First-principles data

With transition-state theory with Eckart tunneling on PW6B95-D3(BJ)//ωB97X-D3(BJ), we obtain for the gas-phase silylation MoO2(acac)2 + SiHCl3 → MoO2(SiCl3)(acac) + Hacac (Hacac: acetylacetone (enol), acac: acetylacetonate) (remark: not checked against measurements; a far lower saddle may exist; another path may be far faster) a base-10 logarithm of the limiting high-pressure rate constant k$_∞$ in cm³ molecule⁻¹ s⁻¹ at 100 °C of -41.5, a base-10 logarithm of the limiting high-pressure rate constant k$_∞$ in cm³ molecule⁻¹ s⁻¹ at 200 °C of -36.2, a base-10 logarithm of the limiting high-pressure rate constant k$_∞$ in cm³ molecule⁻¹ s⁻¹ at 300 °C of -32.7 and a base-10 logarithm of the limiting high-pressure rate constant k$_∞$ in cm³ molecule⁻¹ s⁻¹ at 400 °C of -30.1.
With r²SCAN on HSE06 geometries, we obtain for Mo substituting for Ti (Mo$_{Ti}$) in antiferrodistortive TiSrO$_3$ (charge 0, spin 1, about C4h symmetry, nucleus: Ti with 6 O at 1.88 to 1.99 Å, 3.9 Å from the atom with the most spin, mean of 2 alike) (remark: some of the distortion may be the host's own) a spin density integrated over the atom's Voronoi cell of 0.087 electrons.
Calculations on a regular Al-O bond near the interface of Al2SiO5 on GaN(0001) (1.4 Å into the amorphous Al2SiO5 from interface 1, the Ga face, (0001), of GaN against Al2SiO5, total charge 0, reaction: among the atoms of Al-O + HF, a step that breaks O-H, O-Al, O-Al, Al-F, Al-O and Al-F and forms O-H, Al-O, Al-F and Al-O) with RPBE (remark: one path at one site in one model; a more direct path may be much lower; an end point may not be fully relaxed; more than one step, with one saddle converged; not checked against measurements) yield an energy barrier from the initial state to the transition state of 0.83 eV.
With r²SCAN, we obtain for cubic Y$_2$O$_3$ [Ia$\bar{3}$] (bixbyite structure, uniaxial tension along [100], other stresses relaxed) (remark: past the first instability in r2SCAN) a true tensile stress at 24.4% strain of 35.2 GPa and a true tensile stress at 25% strain of 34.9 GPa.
Calculations on gaseous Pt(MeCp)Me2 (name: dimethyl(methylcyclopentadienyl)platinum) with G0W0@ωB97X-D3(BJ)//ωB97X-D3(BJ) (remark: not checked against measurements) yield a binding energy of occupied level 7 counted down from the HOMO, degenerate levels counted once of 9.8 eV, a binding energy of occupied level 8 counted down from the HOMO, degenerate levels counted once of 10.6 eV, a binding energy of occupied level 9 counted down from the HOMO, degenerate levels counted once of 11.0 eV, a binding energy of occupied level 10 counted down from the HOMO, degenerate levels counted once of 11.8 eV, a binding energy of occupied level 11 counted down from the HOMO, degenerate levels counted once of 12.7 eV and a binding energy of occupied level 12 counted down from the HOMO, degenerate levels counted once of 12.9 eV.
With HSE, we obtain for a regular C-C bond with added H and OH near the interface of SiO2 on the polar faces of 4H-SiC (model 4) (depth 1.1 Å in the 4H-SiC, SiO$_2$ on Si-face (0001), interface 1) (remark: one site in one model; a lower structure may be missing; the passivant doesn't stay bonded at the defect; the defect moves or rebonds away from this site; its depth differs with its charge; not checked against measurements) a binding energy (positive if bound) relative to a free H atom and a free OH radical (charge -1 before and after) of 5.08 eV.
Calculations on Li substituting for Ga (Li$_{Ga}$) in cubic Al$_3$GaP$_4$ [P$\bar{4}$3m] (ordered alloy, under the most favorable growth conditions for the defect, Δμ_Li = -1.19 eV and Δμ_Ga = -0.94 eV relative to the elemental phases) with r²SCAN with HSE06 band edges (remark: an unsure finite-size correction; not checked against measurements) yield a formation energy in the +4 charge state with the Fermi level at the valence band maximum of 2.43 eV.
With transition-state theory on r²SCAN+rVV10, we obtain for the ligand transfer F* + TiCl4 → Cl* + TiFCl3, which hands Cl to a top Ca atom (originally bonded to 7 F) on CaF2(111) (1.52 nm² cell) (remark: this method missed its lab check on barriers; a higher saddle may lie on the way; the products lie above the transition state) a log10 of the pseudo-first-order rate constant in s⁻¹ per free site, from the gas at 1 Torr and 250 °C of 4.3, a log10 of the pseudo-first-order rate constant in s⁻¹ per free site, from the gas at 1 Torr and 350 °C of 3.6, a log10 of the rate coefficient in s⁻¹ for crossing the activation barrier from the adsorbed state, 150 °C of 4.5, a log10 of the rate coefficient in s⁻¹ for crossing the activation barrier from the adsorbed state, 250 °C of 5.9 and a log10 of the rate coefficient in s⁻¹ for crossing the activation barrier from the adsorbed state, 350 °C of 6.8.
Calculations on substitutional N on an O site near the amorphous Al$_2$O$_3$/amorphous InGaZn$_4$O$_7$ interface (a-InGaZn$_4$O$_7$ side, 6.4 Å from interface 1, local coordination 1 Ga + 1 In + 2 Zn) with HSE (remark: one site in one model; a metastable level; the glass itself may hold the carrier; includes a wider rearrangement of the stack; this method missed its lab check; includes rebonding) yield a ΔQ (+1/0) of 10.9 amu^½ Å.
With HSE, we obtain for O interstitial near the amorphous HfO$_2$/amorphous InGa$_3$Zn$_2$O$_8$ interface (5.9 Å into the amorphous InGa3Zn2O8 from interface 1, bonded to 1 Ga + 1 O + 1 Zn at charge 0, bonded to 3 Ga at charge -2) (remark: one site in one model; a metastable level; includes a wider rearrangement of the stack; the defect moves or rebonds away from this site; not converged with the cell's size; its depth differs with its charge; this method missed its lab check) a -1/-2 trap level above the valence band edge of amorphous InGa$_3$Zn$_2$O$_8$ of 1.26 eV, a trap depth below the conduction band of amorphous InGa$_3$Zn$_2$O$_8$, -1/-2 transition of 1.60 eV, a -1/-2 trap level above the valence band edge of amorphous HfO$_2$ of 0.88 eV and a trap depth below the conduction band of amorphous HfO$_2$, -1/-2 transition of 4.67 eV.
With r²SCAN molecular dynamics, we obtain for the O knock-on in ZnGaInO$_4$ (layered Ga/Zn-ordered phase, axes b < a < c, first shell 1 Ga and 3 In, N = 182, 0 K, initial velocity along [-0.05 1 0.05], 39° from the nearest neighbour bond, O atom 3.3 Å along the track at 0.5 Å impact parameter, one trajectory, recoil energy 15.7 eV) (remark: may be off, as a trajectory didn't conserve energy well) a minimum In–In distance reached in the cell of 3.09 Å, an In–O distance of closest approach in the simulation cell of 1.63 Å, an In–Zn distance of closest approach in the simulation cell of 3.11 Å, a minimum O–O distance reached in the cell of 1.32 Å, an O–Zn distance of closest approach in the simulation cell of 1.64 Å and a minimum Zn–Zn distance reached in the cell of 2.81 Å.
Calculations on the removal of one surface atom as Au(g) on gold (111) surface, bare before adsorption, with 3.4 × 10¹⁴ F atoms/cm² adsorbed (lateral cell area of 0.87 nm²) with rev-vdW-DF2//r²SCAN+rVV10 (remark: not checked against measurements; an upper bound) yield a lowest-energy removal cost among the sites examined, any ligands taken off the surface of 3.64 eV.
Calculations on rhodium (111) surface, bare before adsorption, with 8.0 × 10¹⁴ Cl atoms/cm² adsorbed (lateral cell area of 0.75 nm²) with rev-vdW-DF2//r²SCAN+rVV10 (remark: r2SCAN+rVV10 missed its lab check on level shifts; r2SCAN+rVV10's magnetism here may be an artefact) yield a surface work function of 5.89 eV and a change in work function from the unmodified surface of 0.45 eV.
Calculations on a pair made of Al substituting for Sn and In substituting for Sn (Al$_{Sn}$–In$_{Sn}$) in cassiterite (SnO$_2$) (global-minimum configuration found for each charge state) with DD-r²SCAN (remark: the pair may not be bound; not checked against measurements) yield a relaxation volume in charge state -2 with the Fermi level at the valence band maximum of -2.1 Å3, a relaxation volume ΔV$_{rel}$ of the -2 charge state, Fermi energy at the conduction band edge of -19.3 Å3, a change in formation energy per unit tensile biaxial strain in the (001) plane for charge state -2 with the Fermi level at the valence band maximum of 3 meV/% and a formation energy change per unit tensile strain under [100] uniaxial stress, q = -2, E$_F$ at the valence band maximum of 1 meV/%.
With r²SCAN, we obtain for an In atom (bonded to 5 O and 1 H; to 6 O without the defect; 1.87 Å from the defect) at an O vacancy with one H 4.0 Å away (charge -1; as H on metal; the missing O was bonded to 2 In and 2 Zn; the metals nearest to the vacant site are In at 1.3 Å, In at 1.7 Å, In at 2.8 Å, Zn at 3.8 Å and Ga at 3.8 Å) in amorphous In-Ga-Zn oxide (In:Ga:Zn = 3:1:2) (remark: such values missed their lab check, which had only other elements; a learned potential made the glass; metals trap two of the electrons, and in HSE06 such forms are almost never as stable as charge +1) a ¹¹⁵In NMR quadrupolar coupling parameter C_Q of 114 MHz and an asymmetry parameter of the nuclear quadrupole interaction of 0.35.
With LDA, we obtain for anatase TiO2 with 1 Al for Ti and 1 V for Ti in 16 formula units (lowest arrangement found, stress-free, space group Pm, the ideal anatase cell's axes a ≤ b) (remark: not checked against measurements; includes local shifts around the defects) a polar displacement parallel to a averaged over titanium sites of 0.000 Å, an average b-axis polar displacement of titanium atoms of 0.005 Å and an average polar displacement of Ti along c of 0.002 Å.